According to DFT-HSE06, a defect pair of tungsten replacing indium and lithium replacing zinc in monoclinic InGaZnO4 (No. 10) (Ga and Zn ordered in rows, charge +1, spin 1/2, on the In site with 6 O at a mean 2.19 Å, about C1 symmetry, nucleus: W with 6 O at 1.85 to 2.08 Å, part of the defect and with the most spin) (remark: transition-metal guests' couplings missed their lab check; sensitive to the k-mesh; the orbital term is left out, and may be large; the isotropic part lacks core polarization; in a test radical the isotropic part was over 25% off the all-electron value) has an axial ¹⁸³W hyperfine coupling b (A∥ = a + 2b) of -33.7 MHz.
At the r²SCAN on HSE06 geometries level, Mg on Hf's site next to W on Hf's site in HfZrO4 (Pc) (polar orthorhombic phase, Hf and Zr in alternate (001) planes, charge +1, spin 1/2, about C1 symmetry, nucleus: W with 7 O at 1.77 to 2.27 Å, part of the defect, 3.77 Å from the atom with the most spin) (remark: transition-metal guests' couplings missed their lab check; the isotropic part lacks core polarization; in a test radical the isotropic part was over 25% off the all-electron value) shows an axial ¹⁸³W hyperfine coupling b (A∥ = a + 2b) of -0.12 MHz.
According to PBEsol on HSE06 geometries, tungsten replacing zirconium in monoclinic ZrO2 (charge +1, spin 1/2, about C1 symmetry, nucleus: W with 7 O at 1.91 to 2.24 Å, part of the defect and with the most spin) (remark: transition-metal guests' couplings missed their lab check; the orbital term is left out, and may be large; the isotropic part lacks core polarization) has an axial ¹⁸³W hyperfine coupling b (A∥ = a + 2b) of 33.4 MHz.
At the r²SCAN on HSE06 geometries level, Ca on Hf's site next to W on Hf's site in monoclinic HfO2 (P21/c) (charge -1, spin 1/2, about C1 symmetry, nucleus: W with 7 O at 1.90 to 2.22 Å, part of the defect and with the most spin) (remark: transition-metal guests' couplings missed their lab check; the orbital term is left out, and may be large; the isotropic part lacks core polarization; in a test radical the isotropic part was over 25% off the all-electron value) shows an axial ¹⁸³W hyperfine coupling b (A∥ = a + 2b) of 32.2 MHz.